Simulation summary

compound; functional; remark; energy to replace one rhodium atom with niobium using the elemental solids as reservoirs [eV]; impurity segregation energy, E(this site) − E(same site type 4.5 Å deep) [eV]
Nb substituting for one Rh atom 2.2 Å beneath the stepped Rh(211) surface; RPBE on rescaled rev-vdW-DF2 geometries; the same calculation in rev-vdW-DF2 missed its lab check on pure metals; -2.12; -0.47